Computed values

At the r2SCAN+rVV10 level, dicobalt hexacarbonyl tert-butylacetylene adsorbed on bare GaN(10-10) (molecularly adsorbed at 0.55 per nm²) (remark: at best metastable, as a reacted form is lower in r2SCAN+rVV10) shows a length of the shortest adsorbate-to-surface Co-Ga bond of 2.56 Å, a length of the shortest adsorbate-to-surface O-Ga bond of 2.10 Å, a length of the shortest adsorbate-to-surface C-N bond of 1.39 Å, a maximum change in Co–C bond length upon adsorption of 0.208 Å, a maximum change in C–O bond length upon adsorption of 0.119 Å and a largest change in Co–Co bond distance upon adsorption of 0.106 Å.